Simulation summary

compound  theory  total-energy difference E − E_P63/m [meV/atom]
willemite-II Si3N4  PBEsol  84.06
spinel Ge3N4  PET-MAD-S 1.6+D3(BJ) (machine-learned potential)  85.79